First-principles data

Calculations on spinel MgIn2Se4 with optB86b-vdW yield a computed VBM–CBM gap of 0.76 eV. Calculations on AgHfNbO5 (C2/c) with BLYP yield a computed VBM–CBM gap of 2.39 eV.